First-principles data

Task: estimate the HSE result for Ti2Ni2InBi (space group I-42d).
Answer: volume 17.6 Å^3/atom